According to r²SCAN+D4, a sheet of AsPS3 [P21/c] (1 layer) (remark: doubtful: it includes the strain energy of another functional's geometry) has a formation energy from the elements of -0.17 eV atom⁻¹. At the rev-vdW-DF2 level, trigonal ordered Hf0.5Zr0.5S1.5Te0.5 [#156] (remark: doubtful: it includes the strain energy of another functional's geometry) shows a formation energy from the elements of -1.55 eV atom⁻¹. At the AM05 level, MoW3Ge4Si4 [I4mm] (remark: doubtful: it includes the strain energy of another functional's geometry) shows a formation energy from the elements of -0.30 eV atom⁻¹. At the PBE level, FeAl2F9 [P-3m1] shows a formation energy from the elements of -3.02 eV atom⁻¹. At the r2SCAN level, Sn3PbSeS3 [P4/mmm] (remark: doubtful: it includes the strain energy of another functional's geometry) shows a formation energy from the elements of -0.46 eV atom⁻¹. At the r2SCAN level, trigonal ordered Hg0.5Zn0.5Se0.5Te0.5 [#156] shows a formation energy from the elements of -0.39 eV atom⁻¹. According to MACE-MPA-0 (machine-learned potential), monoclinic ordered Ta0.75Nb0.25N [#6] has a formation energy from the elements of -0.87 eV atom⁻¹. According to PET-OMAD-S (machine-learned potential), monoclinic GaBAl6N8 [#6] has a formation energy from the elements of -1.25 eV atom⁻¹.